Calculated properties

We ran HSE06 on Au on the Si site (site 3 of 3) in beta′-Mg9Si5 (1 out of 10) and found that its substitution energy is -0.43 eV.